With HSE06, we obtain for a molybdenum interstitial (Moᵢ) in rutile (TiO₂) (with the pure elements as reservoirs) (remark: a lower state may be missing; a hybrid suits this metal reservoir poorly; not checked against measurements) a formation energy (charge +3, Fermi level at VBM) of -6.46 eV, a formation energy (charge +2, Fermi level at VBM) of -3.67 eV, a formation energy (charge +1, Fermi level at VBM) of -0.69 eV and a formation energy (charge 0, Fermi level at VBM) of 2.38 eV.

Calculations on a boron interstitial (Bᵢ) in cubic Zn₇MgSe₈ (space group F4̄3m) (an ordered alloy, in the growth that favours it most, with chemical potentials relative to the elements of 0 eV for B) with r2SCAN with HSE06 band edges (remark: a lower state may be missing; the guest may have taken a host atom's site; not checked against measurements) yield a formation energy (charge +3, Fermi level at VBM) of 0.74 eV.

With r2SCAN+rVV10 with HSE06 band edges, we obtain for a zinc interstitial (Znᵢ) in cubic CdMg₃Te₄ (space group P4̄3m) (an ordered alloy, in the growth that favours it most, with chemical potentials relative to the elements of -0.04 eV for Zn) (remark: a lower state may be missing; not checked against measurements) a formation energy (charge +2, Fermi level at VBM) of -1.40 eV, a formation energy (charge +1, Fermi level at VBM) of 0.28 eV, a formation energy (charge 0, Fermi level at VBM) of 1.85 eV, a formation energy (charge -1, Fermi level at VBM) of 5.12 eV and a formation energy with the Fermi level at midgap of 1.35 eV.

Calculations on lithium on the gallium site (Li(Ga)) in cubic Al₃GaP₄ (space group P4̄3m) (an ordered alloy, with the pure elements as reservoirs) with HSE06 (remark: not converged with the cell's size; not checked against measurements) yield a formation energy (charge -1, Fermi level at VBM) of 3.23 eV.